Experimentally, ZnSe (F-43m) has a surface energy of 0.6 J/m² ((110) face, fracture energy, fracture experiments). When the (21-30) facet of wurtzite zinc monoselenide [P6_3mc] is calculated with r2SCAN meta-GGA, the surface formation energy is 0.4 J m⁻².